Simulation summary

| compound | symmetry | system | theory | remark | result | experiment |
|---|---|---|---|---|---|---|
| LaRh2Zn2B | No. 123 | - | DFT-r2SCAN | - | heat of formation -0.62 eV per atom | - |
| NaAlTe2 | P-4m2 | - | DFT-HSE06 | - | crystal density 3.707 g cm⁻³; mean distance to the closest neighbouring atom 2.745 Å; cell parameter a 4.280 Å; c-axis length 7.463 Å; average Al-site bond length (4 nearest neighbors) 2.640 Å | - |
| BaBi2Al2O7 | No. 155 | +0.75% biaxial strain in the (0001) plane | MACE-MPA-0 (machine-learned potential) | without LO-TO splitting | highest-frequency Γ mode without LO–TO splitting 876 cm^-1 | - |
| bixbyite In2O3 | No. 206 | +1.2% biaxial strain in the (001) plane | DFT-HSE06 | - | calculated band gap 2.51 eV | unstrained In2O3 (Ia-3): band gap 2.89 eV |
| NaBi2 | No. 227 | - | DFT-PBEsol | - | volume 33.5 Å³/atom | - |
| Ga4As3Sb | P-4m2 | - | MS-B86bl | - | volume 24.8 Å³/atom | - |
| Pt3PdSi2 | No. 8 | - | DFT-PBEsol | - | heat of formation -0.73 eV per atom | - |
| CaPtP | No. 109 | - | DFT-HSE06 | - | calculated band gap 0.00 eV | - |
| Y3Sc2InN6 | No. 12 | - | TM | - | volume 13.3 Å³/atom | - |
| Cd4SrO5 | No. 87 | - | AM05 | - | me* 0.18 m0 | - |
| Ca3Sc4O9 | No. 148 | - | DFT-PBEsol | - | lowest optical phonon frequency at Γ (imaginary shown as negative) -217.8 cm^-1; direction-averaged optical dielectric constant 4.392; polarization-averaged long-wavelength refractive index 2.096; birefringence (ne − no) 0.053 | - |
| Ag2Se | No. 63 | - | DFT-PBEsol | - | lowest optical phonon frequency at Γ (imaginary shown as negative) 40.94 cm^-1 | - |